First-principles data

Task: estimate the DFT-r2SCAN result for Ir interface diffusion at the Rh(111) ∥ α-Al₂O₃(0001) CSL interface (Al-terminated) (matched at 3:1 surface cells, rotated by 30°, Al2O3 strained by -2.2% and -2.2%) (remark: this method missed its lab check; an idealized interface; the cell's two interfaces act on each other across the thin layer).
Answer: energy barrier for migration along [1̄01] of the pair formed by Ir on a Rh site and a Rh vacancy 2.31 eV and energy barrier for migration along [12̄1] of the pair formed by Ir on a Rh site and a Rh vacancy 2.31 eV